| Compound | Symmetry | System | Theory | Remark | Result |
|---|---|---|---|---|---|
| SbBr | P2₁/m | - | the RPA on formation and cohesion (on r²SCAN's orbitals) | - | RPA-calculated E_form -0.37 eV atom⁻¹; cohesive energy E_coh from ACFDT-RPA 2.32 eV atom⁻¹ |
| SbO₂ (diantimony tetroxide) | P1̄ | (110) face | r2SCAN | - | specific surface energy 0.5 J/m2 |
| Cs2MgNbTe4 | I-42m | - | r2SCAN | - | largest atomic magnetic moment 0.68 μ_B; magnetisation μ_0M 0.00 T |
| AuGaSiF6 | P-1 | - | r2SCAN | - | mass per unit volume 5.33 g/cm³; energy relative to competing phases 165 meV/atom; cohesive energy E_c 4.39 eV atom⁻¹ |
| Mo₅P₃ (molybdenum phosphide) | P6₃/mcm | - | r²SCAN+rVV10 | - | formation energy per atom -0.4 eV atom⁻¹ |
| RbBa₃Ni₂Ir₂O₁₂ | P6̄m2 | - | r2SCAN | - | formation energy per atom -1.7 eV atom⁻¹ |
| PdZrF₈ (palladium zirconium fluoride) | Cccm | - | r²SCAN+rVV10 | - | net magnetic moment μ 0.0 μB per atom |
| Ca₃Cu₈O₁₁ (calcium copper oxide) | Pmmn | - | r²SCAN+U+rVV10 | - | largest atomic magnetic moment 0.65 μ_B; magnetisation μ_0M 0.00 T; energy of the lowest non-ferromagnetic order relative to the ferromagnetic state -131 meV per magnetic atom |
| Hf₈C₂N₃ (201̄) surface | C2/m | - | r2SCAN | - | work function Φ 3.6 eV |
| Bi₂FeMoO₇ (bismuth iron molybdenum oxide) | Cc | - | r²SCAN+rVV10 | - | largest atomic magnetic moment 3.82 μ_B; magnetisation μ_0M 0.00 T; energy of the lowest non-ferromagnetic order relative to the ferromagnetic state -52 meV per magnetic atom |
| ZrW₂B₆ (zirconium tungsten boride) | R3̄m | - | r2SCAN | - | average volume per atom 9 A^3/atom |
| Ag2MgGeTe4 | I-42m | - | r²SCAN+rVV10 | - | bulk modulus B 45 GPa |
| Ca₂Y₂O₅ (calcium yttrium oxide) | P3̄ | - | r2SCAN | - | net magnetic moment μ 0.0 μB per atom |
| Fr₂AgInF₆ (francium silver indium fluoride) | Fm3̄m | - | HSEsol | - | computed minimum vertical gap between the valence and conduction bands 4.00 eV; mass per unit volume 6.98 g/cm³; energy relative to competing phases -32 meV/atom |
| BaWC₂ (barium tungsten carbide) | P4/nmm | - | r²SCAN+rVV10 | - | average volume per atom 18 A^3/atom |
| Ag₂SiO₃ (silver metasilicate) | P2₁2₁2₁ | (021) face | r2SCAN | may be polar | specific surface energy 0.9 J/m2 |
| ScIn₃O₆ (scandium indium oxide) | Ibca | - | r2SCAN | - | mass per unit volume 6.29 g/cm³; cohesive energy E_c 5.16 eV atom⁻¹ |
| LiZn₂ScS₄ (lithium zinc scandium sulfide) | P3̄m1 | - | r2SCAN | - | formation energy per atom -1.5 eV atom⁻¹ |
| Sr₄CoFeN₄ (strontium cobalt iron nitride) | Pnma | - | r2SCAN | - | formation energy per atom -0.7 eV atom⁻¹ |
| FeWN₂ (iron tungsten nitride) | P6₃/mmc | (101̄4) face | r2SCAN | - | specific surface energy 2.4 J/m2 |
| Ni₃ZrO₅ (nickel zirconium oxide) | Pca2₁ | - | r²SCAN+U | - | mass per unit volume 6.18 g/cm³; energy relative to competing phases 44 meV/atom |
| Cr₂(OH)₃Cl₃ | Fdd2 | - | r²SCAN+U | - | average volume per atom 14 A^3/atom |
| orthorhombic lithium superoxide | - | - | HSE06 | - | computed energy band gap 2.3 eV |
| TlAgZn₂O₄ (thallium silver zinc oxide) | R3̄m | (101̄4) face | r2SCAN | - | ionization potential 5.5 eV |